First-principles data

## hexagonal NbMg<sub>2</sub>B<sub>6</sub> in P6/mmm
r2SCAN meta-GGA results
real part of the dielectric function at 633 nm: 9.3
dielectric loss factor ε″ at 633 nm wavelength: 4.0